{"formula": "Cu5Ge2", "sg": "R3m, #160", "xc": "r2SCAN meta-GGA", "resistivity times mean free path along worst axis [×10⁻¹⁶ Ω m²]": 9.57}
{"formula": "Mg2FeRh4Sn", "sg": "P4/mmm", "xc": "r2SCAN meta-GGA", "resistivity times mean free path along worst axis [×10⁻¹⁶ Ω m²]": 21.7, "spin polarisation of current [%]": 37}
{"formula": "AlTi4C3", "sg": "P63/mmc, #194", "xc": "r2SCAN meta-GGA", "resistivity times mean free path along worst axis [×10⁻¹⁶ Ω m²]": 65.8}
{"formula": "AlPt4Ni3", "sg": "I4/mmm, #139", "xc": "r2SCAN meta-GGA", "resistivity times mean free path along worst axis [×10⁻¹⁶ Ω m²]": 14.8, "spin polarisation of current [%]": 33}